K2ScPuO6 [Fm-3m] was studied in r2SCAN shifted to the HSE06 gap, where its static index of refraction (electronic only) equals 2.24, its high-frequency dielectric constant ε∞ equals 5.03, its index of refraction at 589 nm equals 2.43, its V-number equals 6.5, its direct absorption edge (α = 1 μm⁻¹) equals 2.94 eV and its calculated energy difference ΔE (absorption onset minus band gap) equals 0.03 eV.

Rb3NaTh2S6 [C2/m] was studied in r2SCAN+rVV10 shifted to the HSE06 gap, where its static index of refraction (electronic only) equals 2.10, its high-frequency dielectric constant ε∞ equals 4.40, its index of refraction at 589 nm equals 2.19, its zero-frequency electronic birefringence Δn(0) equals 0.074, its Δn(589 nm) equals 0.093 and its V-number equals 17.

Within r2SCAN+rVV10 shifted to the HSE06 gap, ZnNa₆Br₈ [Fm-3m, #225] is found to have a static index of refraction (electronic only) of 1.73, a high-frequency dielectric constant ε∞ of 2.98, an index of refraction at 589 nm of 1.76, a V-number of 34, a direct absorption edge (α = 1 μm⁻¹) of 4.84 eV and a calculated energy difference ΔE (absorption onset minus band gap) of 0.09 eV.

Zn₄RhY [F-43m, #216] was studied in r2SCAN shifted to the HSE06 gap, where its static index of refraction (electronic only) equals 4.96, its high-frequency dielectric constant ε∞ equals 24.6, its index of refraction at 589 nm equals 5.72, its direct absorption edge (α = 1 μm⁻¹) equals 1.13 eV, its calculated energy difference ΔE (absorption onset minus band gap) equals 0.65 eV and its direct absorption edge (α = 10 μm⁻¹) equals 1.33 eV.

FrAs₄O₆Cl [P6/mmm, #191] was studied in r2SCAN+rVV10 shifted to the HSE06 gap, where its static index of refraction (electronic only) equals 1.88, its high-frequency dielectric constant ε∞ equals 3.55, its index of refraction at 589 nm equals 1.93, its zero-frequency electronic birefringence Δn(0) equals 0.120, its Δn(589 nm) equals 0.134 and its V-number equals 29.

FrGaS2 [C2/c] was studied in r2SCAN+rVV10 shifted to the HSE06 gap, where its static index of refraction (electronic only) equals 2.01, its high-frequency dielectric constant ε∞ equals 4.04, its index of refraction at 589 nm equals 2.07, its zero-frequency electronic birefringence Δn(0) equals 0.107, its Δn(589 nm) equals 0.117 and its V-number equals 24.

Y2GeSe4 [Fd-3m] was studied in r2SCAN+rVV10 shifted to the HSE06 gap, where its static index of refraction (electronic only) equals 3.00, its high-frequency dielectric constant ε∞ equals 9.03, its index of refraction at 589 nm equals 2.70, its direct absorption edge (α = 1 μm⁻¹) equals 1.65 eV, its calculated energy difference ΔE (absorption onset minus band gap) equals 0.01 eV and its direct absorption edge (α = 10 μm⁻¹) equals 1.67 eV.

RuMgAgF₆ [P-31c, #163] was studied in r2SCAN shifted to the HSE06 gap, where its static index of refraction (electronic only) equals 1.59, its high-frequency dielectric constant ε∞ equals 2.53, its index of refraction at 589 nm equals 1.62, its zero-frequency electronic birefringence Δn(0) equals 0.030, its Δn(589 nm) equals 0.029 and its direct absorption edge (α = 1 μm⁻¹) equals 2.75 eV.